First-principles data

Within PBEsol ΔSCF on r²SCAN+rVV10 geometries, a C atom (in C5H8O2; bonded to 3 H and C; one of 2 alike) of reacted acetylacetone (enol) (inserted into a surface Ge-Si bond) on Si0.5Ge0.5(100), with OH on each dimer's Si and H on its Ge, on alternate sides of the row (coverage 0.82 per nm²) (remark: not checked against measurements; one random arrangement of the alloy; other products may be lower) is found to have a C 1s chemical shift relative to C bonded to 3 H and C in gas-phase Hacac, mean of 2 such atoms of -2.19 eV. A C atom (bonded to 3 H and Al; C-Al 1.97 Å; one of 2 alike) of intact adsorbed AlMe3 on fluorine-passivated Si(100)-2×1 surface with a single F on every dimer atom (areal coverage of 0.85 per square nanometer) was studied in HSE06 ΔSCF on r²SCAN+rVV10 geometries (remark: not checked against measurements; at best metastable, as a reacted form is lower), where its ΔEB(C 1s) relative to gaseous Me3Al (reference C bound to 3 H and Al) equals -1.23 eV. Within PBEsol ΔSCF on r²SCAN+rVV10 geometries, a C atom (bonded to 2 H and C, and to Ru of the surface) of intact adsorbed (2,4-dimethylpentadienyl)(ethylcyclopentadienyl)ruthenium on clean RuAl(110) slab (areal coverage of 1.00 per square nanometer) (remark: not checked against measurements; partly dissociated, with a bond stretched by over 18%) is found to have a core-level C 1s binding-energy shift (relative to C bonded to 2 H, C and Ru in gaseous Ru(EtCp)(dmpd), after adding the adsorbate-free surface's work function) of -0.41 eV. Within HSE06 ΔSCF on r²SCAN+rVV10 geometries, a C atom (in C4H10AlO; bonded to 3 H and Al) of the adsorbed product of the step O-H* + AlMe2(OiPr) → O-AlMe(OiPr)* + CH4 on hydroxylated anatase TiO2(001), with 4.7 terminal OH per nm² (coverage 0.78 per nm²) (remark: not checked against measurements; the real surface's full reconstruction is left out; the product may have lower forms) is found to have a C 1s BE shift from the gas-phase DMAI value for C with bonds to 3 H and Al of -0.94 eV. Within RPBE ΔSCF on r²SCAN+rVV10 geometries, a C atom (bonded to H, 2 C and Ru, and to Ti of the surface) of intact adsorbed RuCp2 on clean C54 TiSi2(001) surface (areal coverage of 0.64 per square nanometer) (remark: not checked against measurements; the thin slab distorts; the surface is metastable, as it has a lower form; partly dissociated, with a bond stretched by over 18%; a bond of the surface opens) is found to have a C 1s core-level shift relative to C bonded to H, 2 C and Ru in gas-phase RuCp2 (adsorbate-free surface's work function added) of -1.95 eV. Within HSE06 ΔSCF on r²SCAN+rVV10 geometries, a C atom (bonded to 3 H and In; one of 3 alike) of intact adsorbed InMe3 on β-Si3N4(0001) surface with 6.0 OH and 6.0 NH groups per nm² (areal coverage of 0.67 per square nanometer) (remark: not checked against measurements; the surface is metastable, as it has a lower form) is found to have a C 1s binding energy shift with respect to C bound to 3 H and one In in gaseous trimethylindium of -0.60 eV. A C atom (in a molecule with no bond to the surface; bonded to 3 H and N; one of 4 alike) of intact adsorbed W(NtBu)2(NMe2)2 on hydroxylated α-Al2O3(0001), with 15.3 bridging OH per nm² (coverage 0.73 per nm²) was studied in HSE06 ΔSCF on r²SCAN+rVV10 geometries (remark: not checked against measurements), where its core-level carbon 1s binding-energy shift relative to C bonded to 3 H and N in gaseous W(NtBu)2(NMe2)2 equals -0.89 eV. Within r²SCAN ΔSCF on r²SCAN+rVV10 geometries, a C atom (in C2H5Zn; bonded to 3 H and C) of the adsorbed product of the step O-H* + ZnEt2 → O-ZnEt* + C2H6 on hydroxylated hexagonal La2O3(0001), with 10.0 OH per nm² (coverage 0.83 per nm²) (remark: not checked against measurements; one of several forms of this termination; the surface is metastable, as it has a lower form; the product may have lower forms; a little less sure, as it converged slowly) is found to have a C 1s XPS binding-energy shift relative to C bonded to 3 H and C in gaseous diethylzinc (DEZ) of -1.66 eV and a final-state (screening) part of the C 1s shift relative to C bonded to 3 H and C in gaseous ZnEt2 of -0.95 eV. A C atom (bonded to 3 H and N; one of 6 alike) of intact adsorbed HfCp(NMe2)3 on bare GaAs(110) (coverage 0.74 per nm²) was studied in PBEsol ΔSCF on r²SCAN+rVV10 geometries (remark: not checked against measurements), where its C 1s CLS (reference: C bonded to 3 H and 1 N in CpHf(NMe2)3 gas) equals -0.53 eV. Within r²SCAN ΔSCF on r²SCAN+rVV10 geometries, a C atom (in a molecule with no bond to the surface; bonded to 3 H and N; one of 4 alike) of intact adsorbed SiMe2(NMe2)2 on hydroxylated α-cristobalite SiO2(101) (single silanols, 4.9 OH/nm²) (areal coverage of 0.61 per square nanometer) (remark: not checked against measurements) is found to have a C 1s BE shift referenced to C attached to 3 H and one N in BDMADMS vapor of 0.08 eV. Within PBEsol ΔSCF on r²SCAN+rVV10 geometries, a C atom (in CH6AlN2; bonded to 3 H and Al) of the adsorbed product of the step N-AlMe2* + N2H4 → N-AlMe(NHNH2)* + CH4 (earlier: AlMe3 monomer binds at N-H and loses Me as CH4) on AlN(10-10) with one NH2 on each surface Al atom and one H on each surface N atom (areal coverage of 1.08 per square nanometer) (remark: not checked against measurements; the product may have lower forms) is found to have a ΔEB(C 1s) relative to gaseous Me3Al (reference C bound to 3 H and Al) of -1.67 eV. Within CCSD(T) with a fixed core hole on r²SCAN+rVV10 geometries, a C atom (bonded to 3 H and O) of gaseous methanol (MeOH) (isolated molecule) is found to have a C 1s core-level shift with respect to C bound to 4 H atoms in gaseous CH4 of 1.63 eV. Within RPBE ΔSCF on r²SCAN+rVV10 geometries, a C atom (bonded to 2 H, N and C; C-N 1.45 Å, C-C 1.53 Å) of intact adsorbed Zr(NEtMe)4 on bare (0001)-oriented ruthenium surface (areal coverage of 0.63 per square nanometer) (remark: not checked against measurements; the hole is probably overscreened in this small cell; a charge-transfer final state, so the main line may lie higher) is found to have a core-level C 1s binding-energy shift (relative to C bonded to 2 H, N and C in gaseous Zr(NEtMe)4, after adding the adsorbate-free surface's work function) of 0.22 eV. Within r²SCAN ΔSCF on r²SCAN+rVV10 geometries, a C atom (in C6H16NSi; bonded to H, N and 2 C; one of 2 alike) of reacted SiH3(NiPr2) (split into C6H16NSi (on Cu) and H (on Cu)) on bare Cu(100) (coverage 0.99 per nm²) (remark: not checked against measurements; other products may be lower; the hole is probably overscreened in this small cell) is found to have a core-level C 1s binding-energy shift (relative to C bonded to H, N and 2 C in gaseous SiH3(NiPr2), after adding the adsorbate-free surface's work function) of -1.21 eV and a final-state (screening) part of the C 1s shift (relative to C bonded to H, N and 2 C in gaseous SiH3(NiPr2), after adding the adsorbate-free surface's work function) of -1.80 eV. Within r²SCAN ΔSCF on r²SCAN+rVV10 geometries, a C atom (bonded to 3 H and N; one of 4 alike) of intact adsorbed SiMe2(NMe2)2 on bare W(110) (coverage 0.88 per nm²) (remark: not checked against measurements; at best metastable, as a reacted form is lower) is found to have an EB(C 1s) + Φ(adsorbate-free surface) − EB(C 1s, C bonded to 3 H and N in SiMe2(NMe2)2 gas) of -0.17 eV. Within RPBE ΔSCF on r²SCAN+rVV10 geometries, a C atom (bonded to 3 H and N; one of 4 alike) of intact adsorbed W(NtBu)2(NMe2)2 on bare (111)-oriented iridium surface (areal coverage of 0.63 per square nanometer) (remark: not checked against measurements) is found to have a core-level C 1s binding-energy shift (relative to C bonded to 3 H and N in gaseous W(NtBu)2(NMe2)2, after adding the adsorbate-free surface's work function) of -0.54 eV. Within PBEsol ΔSCF on r²SCAN+rVV10 geometries, a C atom (in C5HF6O2; bonded to 3 F and C; one of 2 alike) of reacted hexafluoroacetylacetone (enol) (split into C5HF6O2 (on Zn) and H (on O)) on wurtzite ZnO(10-10) bearing 11.9 F per nm² after fluorination (areal coverage of 0.75 per square nanometer) (remark: not checked against measurements; the surface is metastable, as it has a lower form; other products may be lower) is found to have a C 1s core-level shift relative to C bonded to 3 F and C in gas-phase Hhfac, averaged over 2 such atoms of -0.75 eV. Within RPBE ΔSCF on r²SCAN+rVV10 geometries, a C atom (in C2H5; bonded to 3 H and C; one of 2 alike) of the adsorbed product of the step ZnEt* → Zn* + Et* (earlier: ZnEt2 dissociates at its bond to Et) on clean TiN(100) slab (areal coverage of 0.86 per square nanometer) (remark: not checked against measurements; the product may have lower forms) is found to have a C 1s CLS (reference: C bonded to 3 H and C in gas-phase Et2Zn, work function φ of the adsorbate-free surface added) of -2.71 eV. Within r²SCAN ΔSCF on r²SCAN+rVV10 geometries, a C atom (in C8H20N2OTa; bonded to N and 3 C) of the adsorbed product of the step O-Ta(NtBu)(NEt2)2* + H2O → O-Ta(NtBu)(NEt2)(OH)* + HNEt2 (earlier: Ta(NtBu)(NEt2)3 binds at O-H and loses NEt2 as HNEt2) on a-Ta2O5 (4.7 OH/nm²) (areal coverage of 0.79 per square nanometer) (remark: not checked against measurements; one small patch, and a learned potential made the glass; the surface is metastable, as it has a lower form; the product may have lower forms) is found to have a core-level C 1s binding-energy shift (relative to C bonded to N and 3 C in gaseous Ta(NtBu)(NEt2)3) of -0.44 eV, an initial-state part of the C 1s shift (relative to C bonded to N and 3 C in gaseous Ta(NtBu)(NEt2)3) of 0.33 eV and a final-state (screening) part of the C 1s shift (relative to C bonded to N and 3 C in gaseous Ta(NtBu)(NEt2)3) of -0.77 eV. A C atom (in C2H5Zn; bonded to 3 H and C) of the adsorbed product of the step O-H* + ZnEt2 → O-ZnEt* + C2H6 on dimerized Ge(100) (2×1) fully covered by OH/H pairs, one per dimer, with the OH groups in line along one side of the row (areal coverage of 0.78 per square nanometer) was studied in HSE06 ΔSCF on r²SCAN+rVV10 geometries (remark: not checked against measurements; the product may have lower forms), where its C 1s XPS binding-energy shift relative to C bonded to 3 H and C in gaseous diethylzinc (DEZ) equals -0.97 eV. Within PBEsol ΔSCF on HSE06 geometries, a C atom (bonded to 4 Si at 1.88 Å; 3.1 Å from the defect's centre; 3.7 Å into the 4H-SiC from the interface) at a C vacancy (charge 0; 6.9 Å into the 4H-SiC from the interface) in a stack of SiO2/4H-SiC(11-20) stack (remark: atoms' shifts narrowly missed their lab check; one small model of the interface) is found to have a C 1s core-level shift relative to the mean binding energy inside defect-free 4H-SiC of -0.03 eV, an initial-state term of the C 1s XPS chemical shift, measured from the mean peak position within the 4H-SiC of the defect-free model of 0.06 eV and a C 1s CLS, final-state part (ref. mean line inside defect-free 4H-SiC) of -0.09 eV. Within PBEsol ΔSCF on r²SCAN+rVV10 geometries, a C atom (bonded to 3 H and N; one of 8 alike) of intact adsorbed Hf(NMe2)4 on fluorinated monoclinic HfO2(-111) surface (18.3 F/nm²) (areal coverage of 0.76 per square nanometer) (remark: not checked against measurements; the surface is metastable, as it has a lower form; a bond of the surface opens) is found to have a C 1s core-level shift (CLS) vs. C bonded to 3 H and N in gas-phase TDMAH, averaged over 8 such atoms of 1.29 eV. A C atom (in C2H5Ga; bonded to 3 H and C) of the adsorbed product of the step O-H* + O-GaEt2* → (O)2GaEt* + C2H6 (earlier: GaEt3 binds at O-H and loses Et as C2H6) on hydroxyl-covered β-Ga2O3(010) slab with 5.8 terminal and 5.8 bridging OH per nm² of surface (areal coverage of 0.73 per square nanometer) was studied in PBEsol ΔSCF on r²SCAN+rVV10 geometries (remark: not checked against measurements; the product may have lower forms), where its C 1s chemical shift ΔEb against C with 3 H and one C as neighbours in triethylgallium vapour equals -0.98 eV. A nearest-neighbor C_O–Y_Zr pair in monoclinic zirconium(IV) oxide (charge -1, on the O site with 4 Zr at 2.15 to 2.27 Å, atom: C with 1 O at 1.57 Å, 3 Zr at 2.09 to 2.32 Å and 1 Y at 2.44 Å, part of the defect) was studied in r²SCAN ΔSCF (remark: such values missed their lab check; less sure, as charge may have moved towards the hole), where its C 1s core-level binding energy shift relative to interstitial C in charge state +4 equals -9.61 eV and its final-state screening term in ΔEB(C 1s) relative to C_i(q = +4) equals -1.30 eV.